RPBE predicts that diffusion of H on interstitial sites along the (11-21) twin boundary in TaN of WC type (remark: not checked against measurements) has a defect formation energy at the boundary minus that of the same defect in bulk TaN of -0.18 eV.